{"compound": "MnW", "space_group": "Pm-3m", "method": "r²SCAN", "density [g/cm^3]": 14.29, "E_compound − E_competing phases [meV per atom]": 272, "crystal binding energy relative to isolated atoms [eV atom⁻¹]": 5.33, "density of states at the Fermi energy [per eV per atom]": 0.88}